First-principles data

With r²SCAN, we obtain for Rh₃LaP (space group No. 99) a net magnetic moment μ of 0.0 Bohr magnetons per atom.
With r²SCAN, we obtain for GaLaTeO₆ (space group No. 149) a net magnetic moment μ of 0.0 Bohr magnetons per atom.
Calculations on Al₅ZnO₈ (space group No. 216) with GGA-PBEsol yield a net magnetic moment μ of 0.0 Bohr magnetons per atom.
With r²SCAN, we obtain for NbZr₄C₅ (space group No. 166) a net magnetic moment μ of 0.0 Bohr magnetons per atom.
Calculations on Zr2Ni (space group I4/mcm) with GGA-PBEsol yield a net magnetic moment μ of 0.0 Bohr magnetons per atom.
Calculations on Rh₇Nd₃Sb₄ (space group No. 12) with r²SCAN (remark: 4f moments left out) yield a net magnetic moment μ of 0.0 Bohr magnetons per atom.
Calculations on NaVHAs₂O₈ (space group No. 7) with r²SCAN+U (remark: the magnetic order is undecided) yield a net magnetic moment μ of 0.1 Bohr magnetons per atom.
With r²SCAN, we obtain for Sn₄Nd₂Sr₃ (space group No. 14) (remark: 4f moments left out) a net magnetic moment μ of 0.0 Bohr magnetons per atom.
With r²SCAN, we obtain for NaMn₂P₃O₁₁ (space group No. 15) a net magnetic moment μ of 0.0 Bohr magnetons per atom.
Calculations on K5Sb2P2 (space group C2/m) with r²SCAN yield a net magnetic moment μ of 0.0 Bohr magnetons per atom.
Calculations on Fe₉Ca₄O₁₇ (space group No. 5) with r²SCAN+rVV10 yield a net magnetic moment μ of 0.5 Bohr magnetons per atom.
With HSE06+D3, we obtain for CsSbS₂ (space group No. 14) a net magnetic moment μ of 0.0 Bohr magnetons per atom.
With r²SCAN+U, we obtain for V₂HfO₆ (space group No. 136) a net magnetic moment μ of 0.2 Bohr magnetons per atom.
Calculations on FeNi₂O₄ (space group No. 227) with r²SCAN yield a net magnetic moment μ of 0.3 Bohr magnetons per atom.
With r²SCAN, we obtain for W₂La₂N₅H (space group No. 38) a net magnetic moment μ of 0.0 Bohr magnetons per atom.
With r²SCAN, we obtain for ordered In₀.₁₂₅Al₀.₈₇₅As (space group No. 216) a net magnetic moment μ of 0.0 Bohr magnetons per atom.
Calculations on WMg₃N₄ (space group No. 31) with r²SCAN yield a net magnetic moment μ of 0.0 Bohr magnetons per atom.
Calculations on NaBrF4 (space group I4/mcm) with HSE06+D3 yield a net magnetic moment μ of 0.0 Bohr magnetons per atom.
With r²SCAN, we obtain for β-molybdenum monoboride (space group No. 63) a net magnetic moment μ of 0.0 Bohr magnetons per atom.
With optB86b-vdW, we obtain for Y2ZnTe (space group Cmcm) a net magnetic moment μ of 0.0 Bohr magnetons per atom.
Calculations on NaZn2InTe4 (space group I-4) with HSEsol yield a net magnetic moment μ of 0.0 Bohr magnetons per atom.
Calculations on ordered Cd₀.₂Zn₀.₈O (space group No. 36) with r²SCAN yield a net magnetic moment μ of 0.0 Bohr magnetons per atom.
Calculations on Ge4Se3S (space group Pmn21) with HSE yield a net magnetic moment μ of 0.0 Bohr magnetons per atom.
Calculations on Mn₄MgSm₃Si₄ (space group No. 99) with r²SCAN (remark: 4f moments left out) yield a net magnetic moment μ of 0.0 Bohr magnetons per atom.
Calculations on Ga₆Ba₅O₁₄ (space group No. 36) with HSE yield a net magnetic moment μ of 0.0 Bohr magnetons per atom.
With r²SCAN, we obtain for Zn₂PtTi (space group No. 216) a net magnetic moment μ of 0.0 Bohr magnetons per atom.
With GGA-PBEsol, we obtain for Co₈NbHf₂Sc (space group No. 160) a net magnetic moment μ of 0.0 Bohr magnetons per atom.
Calculations on Rh₂MgP (space group No. 62) with r²SCAN yield a net magnetic moment μ of 0.0 Bohr magnetons per atom.
Calculations on Mg₆SiO₈ (space group No. 225) with r²SCAN yield a net magnetic moment μ of 0.0 Bohr magnetons per atom.
With r²SCAN, we obtain for GaV₆C₄ (space group No. 63) a net magnetic moment μ of 0.0 Bohr magnetons per atom.
Calculations on Ba₃Si₄P₆ (space group No. 11) with r²SCAN yield a net magnetic moment μ of 0.0 Bohr magnetons per atom.
Calculations on ordered InTe₀.₅Se₀.₅ (space group No. 160) with HSEsol yield a net magnetic moment μ of 0.0 Bohr magnetons per atom.